{"compound": "bare Co(0001)", "system": "reaction CoCp(CO)2 → Co(CO)2* + C5H5* (CoCp(CO)2 = dicarbonyl(cyclopentadienyl)cobalt), 0.84 nm² cell", "method": "r2SCAN+rVV10", "remark": "this method missed its lab check on barriers; a higher saddle may lie on the way; a lower path may exist; a structure isn't fully relaxed; an unconfirmed saddle; other bonds change too", "activation barrier (from the adsorbed state) [eV]": 0.03, "transition-state energy (relative to the separated reactants) [eV]": -2.69, "largest barrier from a minimum on the path itself [eV]": 0.10}